Within TASK, O-deficient site (V_O) with 2 H added, close to the a-La2O3/a-SiO2 interface (in the amorphous La2O3, 1.8 Å away from interface 1) (remark: one site in one model; a metastable level in HSE06; the passivant doesn't stay bonded at the defect; includes a wider rearrangement of the stack; its depth differs with its charge; the same calculation in HSE06 missed its lab check) is found to have a thermodynamic charge-state transition energy (+3/+2) measured from the valence band top of amorphous La2O3 of 0.82 eV.